PET-OMAD-S (machine-learned potential) predicts that TiTaRe2Mo2 in Pm (2 + 2 superlattice) has a bulk modulus B of 240 GPa.

MACE-MPA-0 (machine-learned potential) gives SrCaNb2O6 in P4/mmm (1 + 1 superlattice) a bulk modulus B of 181 GPa.

HSE06 gives ZrTaC2 in R-3m (1 + 1 superlattice) a bulk modulus B of 294 GPa.

MACE-MPA-0 (machine-learned potential) predicts that Ba2Sr3Pt in Immm has a bulk modulus B of 15 GPa.

SevenNet-l3i5 (machine-learned potential) gives BaSrAu2P2 in I-4m2 (1 + 1 superlattice) a bulk modulus B of 52 GPa.

GGA-PBEsol predicts that ordered AlSb0.5As0.5 in Cmmm (1 + 1 superlattice) has a bulk modulus B of 56 GPa.

SevenNet-0 (machine-learned potential) predicts that Ga4Se4TeS in Pmm2 (2 + 2 superlattice) has a bulk modulus B of 20 GPa.

SevenNet-l3i5 (machine-learned potential) gives PdPtTe2 in P-3m1 (1 + 1 superlattice) a bulk modulus B of 100 GPa.

PET-OMAD-S (machine-learned potential) predicts that PdAgAuSe in C2/m (2 + 2 superlattice) has a bulk modulus B of 94 GPa.

PET-OMat-S (machine-learned potential) predicts that CrWB8 in Pmn21 (2 + 2 superlattice) has a bulk modulus B of 259 GPa.

SevenNet-l3i5 (machine-learned potential) gives MoPdPt in Cmme (2 + 2 superlattice) a bulk modulus B of 193 GPa.

GGA-PBEsol predicts that Co3Ni3Pt2 in Pmmm (1 + 1 superlattice) has a bulk modulus B of 243 GPa.

SevenNet-l3i5 (machine-learned potential) predicts that ordered Ta0.25Nb0.75Co in I4mm (remark: doubtful: it relaxed to a cell whose proportions differ from the given one's by over 8%) has a bulk modulus B of 266 GPa.

r²SCAN gives Mn4Al2InGa in P4/mmm (1 + 1 superlattice) (remark: doubtful) a bulk modulus B of 50 GPa.

PET-OMat-S (machine-learned potential) predicts that ordered NbAl0.5Ga0.5 in I-4m2 (1 + 1 superlattice) has a bulk modulus B of 144 GPa.

PET-OMat-S (machine-learned potential) predicts that CoAlGe in P4/nmm has a bulk modulus B of 120 GPa.

vdW-DF-cx predicts that rock-salt YN has a bulk modulus B of 175 GPa.

HSE06 predicts that A-type Y2O3 in P-3m1 has a bulk modulus B of 152 GPa. Experiment gives Y2O3 (cubic, Ia-3) a bulk modulus of 150 GPa.

SevenNet-0 (machine-learned potential) gives ordered Ta0.5Nb0.5Mo4 in P4/n (2 + 2 superlattice) a bulk modulus B of 232 GPa.

r²SCAN gives MoWFe2Pt4 in P4/mmm (1 + 1 superlattice) a bulk modulus B of 250 GPa.

MACE-MPA-0 (machine-learned potential) gives Zn2Cd2SeTe3 in R3m (2 + 2 superlattice) a bulk modulus B of 40 GPa.

GGA-PBEsol gives wurtzite GaAs in P63mc a bulk modulus B of 70 GPa. Experimentally, GaAs (F-43m) has a bulk modulus of 75.4 GPa (single crystal, 298 K, from single-crystal elastic constants).

GGA-PBEsol gives MnCo2Sn in P4/mmm a bulk modulus B of 190 GPa.

SevenNet-0 (machine-learned potential) gives In2Ga2P2AsSb in C2 (1 + 1 superlattice) a bulk modulus B of 51 GPa.

SevenNet-0 (machine-learned potential) gives Sc4RuCuAgGa in R-3m (2 + 2 superlattice) a bulk modulus B of 92 GPa.

PET-OMAD-S (machine-learned potential) gives PbCdSTe in R3m a bulk modulus B of 20 GPa.

GGA-PBEsol predicts that MgIrRuCoC in Pmmm (1 + 1 superlattice) has a bulk modulus B of 244 GPa.

SevenNet-0 (machine-learned potential) predicts that ordered NdCd0.5Hg0.5 in P4/mmm (1 + 1 superlattice) has a bulk modulus B of 55 GPa.

PET-MAD-S 1.6 (machine-learned potential) gives SrCaAgMg in Pm (1 + 1 superlattice) a bulk modulus B of 25 GPa.

r²SCAN predicts that Mn5Fe in Cmmm (remark: doubtful) has a bulk modulus B of 92 GPa.

PET-OMat-S (machine-learned potential) predicts that AgCu in R-3m has a bulk modulus B of 106 GPa.

SevenNet-l3i5 (machine-learned potential) predicts that HfTiFe8Zn2 in P-4m2 (1 + 1 superlattice) has a bulk modulus B of 189 GPa.